Calculated properties

Calculations on Si: the Si(001) surface with 1 O, 1 Si and 1 H added, structure c0f385 with PBEsol yield an energy relative to the initial configuration of -0.45 eV.